Calculated properties

Compound	System	Method	Remark	Result
clean ruthenium (0001) surface	reaction [C6H6N]* + Al(iBu)3 → iBu* + [C6H6N]Al(iBu)2* (Al(iBu)3 = triisobutylaluminium) at a full inhibitor layer of aniline (bound by aniline → C6H6N* + ½ H2; 1.9 per nm²), 1.57 nm² cell, gas at 10 Pa	transition-state theory on rev-vdW-DF2//r2SCAN+rVV10	not checked against measurements; a higher saddle may lie on the way; an unconfirmed saddle; with estimated vibrations	log10[k(250 °C)/s⁻¹] for the adsorbed precursor state reacting 6.9
bare Ru(0001) versus hydroxylated monoclinic HfO2(-111), with 2.3 terminal OH and 2.3 bridging OH per nm²	initial uptake of tricarbonyl(2,3-dimethylbutadiene)ruthenium with no inhibitor, precursor at 10 Pa	transition-state theory on rev-vdW-DF2//r2SCAN+rVV10 (no better than guessing on published processes)	this method missed its lab check on sticking probabilities; first steps on ideal surfaces, not a film's selectivity; the limits are for a further step that takes 1 s or no time; this approach missed its lab check on selectivity; uptake on Ru(0001) may be too high	lower limit of log10 of the uptake rate on Ru(0001) over that on crystalline HfO2 (150 °C) 7.3; lower limit of log10 of the uptake rate on Ru(0001) over that on crystalline HfO2 (250 °C) 7.3; lower limit of log10 of the uptake rate on Ru(0001) over that on crystalline HfO2 (350 °C) 7.2; upper limit of log10 of the uptake rate on Ru(0001) over that on crystalline HfO2 (150 °C) 13.9; upper limit of log10 of the uptake rate on Ru(0001) over that on crystalline HfO2 (250 °C) 13.0; upper limit of log10 of the uptake rate on Ru(0001) over that on crystalline HfO2 (350 °C) 11.8
clean molybdenum (110) surface	reaction Ru(EtCp)(dmpd) → Ru(EtCp)* + dmpd* (Ru(EtCp)(dmpd) = (2,4-dimethylpentadienyl)(ethylcyclopentadienyl)ruthenium), 1.12 nm² cell, gas at 10 Pa	transition-state theory on r2SCAN+rVV10	this method missed its lab check on sticking probabilities; a higher saddle may lie on the way; crowded by its periodic images; the adsorbed molecule has a nearly broken bond; with estimated vibrations	log₁₀ of the Arrhenius prefactor for the surface reaction starting from the adsorbed state, in s⁻¹, at 250 °C 12.8; log10[k(250 °C)/s⁻¹] for the adsorbed precursor state reacting 4.7
TiN(111) with a full layer of O in the places of the next N, and H on one O in three, carrying the product of O-H* + MoOCl4 → O-MoOCl3* + HCl	reaction MoOCl3* + H2 → MoHCl3(OH)*, 0.93 nm² cell	RPBE//r2SCAN+rVV10	not checked against measurements; other bonds change too; the precursor's own reaction is doubtful	activation barrier from the adsorbed state 1.54 eV; transition-state level, with the zero of energy at the separated reactants 1.58 eV; energy change from isolated reactants to adsorbed products, surface annealed 0.47 eV
clean tungsten (110) surface	reaction Hf(NMe2)4 → Hf(NMe2)3* + NMe2* (Hf(NMe2)4 = tetrakis(dimethylamido)hafnium) at a full inhibitor layer of butanethiol (bound by BuSH → C4H9S* + ½ H2; 6.1 per nm²), less one molecule per cell,, 1.48 nm² cell, gas at 10 Pa	transition-state theory on optB88-vdW//r2SCAN+rVV10	not checked against measurements; from a constrained structure, not a true saddle; the final products' energy is unknown; the reference layer relaxed to a lower form; with estimated vibrations	log10(r_net / s⁻¹) per site at 150 °C, competing reactions neglected -61.5; log10(r_net / s⁻¹) per site at 250 °C, competing reactions neglected -51.1; log10(r_net / s⁻¹) per site at 350 °C, competing reactions neglected -44.0
amorphous Al2O3 with 7.2 OH per nm²	reaction O-H* + MoO2(acac)2 → O-MoO2(acac)* + Hacac (MoO2(acac)2 = bis(acetylacetonato)dioxomolybdenum) at a full inhibitor layer of aniline (bound by aniline + OH* → C6H6N* + H2O; 4.5 per nm²), 1.11 nm² cell, gas at 10 Pa	transition-state theory on rev-vdW-DF2//r2SCAN+rVV10	not checked against measurements; a surface atom is drawn up, over an unknown barrier; crowded by its periodic images; from a constrained structure, not a true saddle; one patch of a glass that a learned potential made; the slab has a lower form; with estimated vibrations	log10[k(250 °C)/s⁻¹] for the adsorbed precursor state reacting -42.4
methylated a-SiO2 (SiOCH model) with 2.8 Si-CH3 and 1.4 OH per nm²	dicobalt hexacarbonyl tert-butylacetylene adsorbed on a full inhibitor layer of (dimethylamino)trimethylsilane (bound by SiMe3(NMe2) + H* → SiC3H9* + C2H7N; 0.7 per nm²), 1.45 nm² cell, gas at 10 Pa	transition-state theory on ωB97M-V//r2SCAN+rVV10	not checked against measurements; its electronic state is in doubt; one patch of a glass that a learned potential made; the slab may have a lower form; with estimated vibrations	base-10 logarithm of the equilibrium fractional coverage of the intact adsorbate at 250 °C, without reactions -7.3
bare NiSi(010), in the setting Pnma, whose b is the shortest axis versus amorphous SiO2 with 4.1 OH per nm²	initial uptake of (cyclopentadienyl)tris(dimethylamido)hafnium with no inhibitor, precursor at 10 Pa	transition-state theory on rev-vdW-DF2//r2SCAN+rVV10 (no better than guessing on published processes)	this method missed its lab check on sticking probabilities; first steps on ideal surfaces, not a film's selectivity; one patch of a glass that a learned potential made; the limits are for a further step that takes 1 s or no time; the slab has a lower form; this approach missed its lab check on selectivity; uptake on NiSi(010) may be too high	lower-bound log₁₀ uptake-rate ratio, NiSi(010)/SiO2, at 150 °C -3.9; lower-bound log₁₀ uptake-rate ratio, NiSi(010)/SiO2, at 250 °C -5.3; lower-bound log₁₀ uptake-rate ratio, NiSi(010)/SiO2, at 350 °C -6.2; upper limit of the common logarithm of the ratio of the uptake rate on the (010) surface of NiSi to that on SiO2 at 150 °C 0.0; upper limit of the common logarithm of the ratio of the uptake rate on the (010) surface of NiSi to that on SiO2 at 250 °C 0.0; upper limit of the common logarithm of the ratio of the uptake rate on the (010) surface of NiSi to that on SiO2 at 350 °C 0.0
OH-terminated amorphous HfO2 (6.7 OH nm⁻²)	reaction O-H* + Hf(NMe2)4 → O-Hf(NMe2)3* + HNMe2 (Hf(NMe2)4 = tetrakis(dimethylamido)hafnium) at a full inhibitor layer of 1-octanethiol (bound by OctSH + OH* → C8H17S* + H2O; 4.2 per nm²), 1.19 nm² cell, gas at 10 Pa	transition-state theory on rev-vdW-DF2//r2SCAN+rVV10	not checked against measurements; from a constrained structure, not a true saddle; one patch of a glass that a learned potential made; the final products' energy is unknown; with estimated vibrations	log10(r_net / s⁻¹) per site at 150 °C, competing reactions neglected -63.4; log10(r_net / s⁻¹) per site at 250 °C, competing reactions neglected -52.3; log10(r_net / s⁻¹) per site at 350 °C, competing reactions neglected -44.7
wurtzite-type CoO(0001) surface with a bridging OH coverage of 5.7 nm⁻² (model of the native oxide of Co)	reaction MoO2Cl2 → MoO2Cl* + Cl* at a full inhibitor layer of 3-hexyne (bound by hexyne + H* → C6H11*; 2.8 per nm²), 1.40 nm² cell	optB88-vdW//r2SCAN+rVV10	not checked against measurements; from a constrained structure, not a true saddle; the top may be a constrained point on the way into the layer; this method nearly closes the oxide's gap	transition-state level, with the zero of energy at the separated reactants 0.73 eV; transition-state destabilization by the inhibitor (positive if raised), inhibited minus uninhibited surface at their respective best sites 3.01 eV
clean copper (111) surface	reaction [C5H7O2]* + Ru(chd)(CO)3 → [C5H7O2]Ru(chd)(CO)2* + CO (Ru(chd)(CO)3 = tricarbonyl(1,3-cyclohexadiene)ruthenium) at a full inhibitor layer of acetylacetone (enol) (bound by Hacac → C5H7O2* + ½ H2; 2.7 per nm²), less one molecule per cell,, 1.48 nm² cell	rev-vdW-DF2//r2SCAN+rVV10	not checked against measurements; from a constrained structure, not a true saddle	transition-state level, with the zero of energy at the separated reactants 0.26 eV; activation barrier from the adsorbed state 1.03 eV
OH-terminated amorphous Ta2O5 (4.7 OH nm⁻²)	reaction O-[C5H13O2Si]* + MoCl5 → O-MoCl4* + [C5H13O2Si]Cl at a full inhibitor layer of trimethoxy(propyl)silane (bound by Si(nPr)(OMe)3 + H* → SiC5H13O2* + CH4O; 1.6 per nm²), 1.27 nm² cell, gas at 10 Pa	transition-state theory on rev-vdW-DF2//r2SCAN+rVV10	not checked against measurements; an unconfirmed saddle; one patch of a glass that a learned potential made; the slab has a lower form; with estimated vibrations	log10[k(400 °C)/s⁻¹] for the adsorbed precursor state reacting 0.1
amorphous MoO3 with 4.1 OH per nm² (a model of molybdenum's native oxide)	reaction Ru(tmm)(CO)3 → Ru(tmm)(CO)2* + CO (Ru(tmm)(CO)3 = tricarbonyl(trimethylenemethane)ruthenium), 1.46 nm² cell, gas at 10 Pa	transition-state theory on optB88-vdW//r2SCAN+rVV10	r2SCAN+rVV10 missed its lab check on sticking probabilities; an approximate top, which may be no true saddle; its electronic state is in doubt; one patch of a glass that a learned potential made	log10[k(250 °C)/s⁻¹] for the adsorbed precursor state reacting 0.5
clean cobalt (0001) surface	reaction Co(CO)3(NO) → Co(CO)3* + NO*, 0.84 nm² cell	r2SCAN+rVV10	not checked against measurements	energy change from isolated reactants to adsorbed products, surface annealed -2.79 eV
Si(100)-(2×1), with one H on each dimer atom, carrying the product of Mo(MeCp)(CO)2(NO) → Mo(MeCp)(CO)(NO)* + CO	reaction MoH(MeCp)(CO)(NO)* + H2 → MoH2(CO)(NO)* + MeCpH, 1.18 nm² cell, gas at 10 Pa	transition-state theory on rev-vdW-DF2//r2SCAN+rVV10	not checked against measurements; a lower path may exist; other bonds change too; the product can fall back, so it assumes a further step that takes 1 s	log10(r_net / s⁻¹) per site at 150 °C, competing reactions neglected -27.4; log10(r_net / s⁻¹) per site at 250 °C, competing reactions neglected -22.4; log10(r_net / s⁻¹) per site at 350 °C, competing reactions neglected -17.7; log10(r_net / s⁻¹) per site at 450 °C, competing reactions neglected -14.3
amorphous WO3 with 4.1 OH per nm² (a model of tungsten's native oxide), carrying the product of O-H* + Mo(cht)(CO)3 → O-Mo(CO)3(cht·H)*	reaction Mo(CO)3(cht·H)* + H2 → MoH(CO)3* + cht·H2, 1.46 nm² cell	HSE06-D3(BJ)//r2SCAN+rVV10	not checked against measurements; one patch of a glass that a learned potential made; other bonds change too; the precursor's own reaction is doubtful	reaction energy before product desorption, relative to the separated reactants -0.32 eV; reaction energy from the separated reactants to the separated products 0.65 eV; ΔE_des (gaseous product) 0.97 eV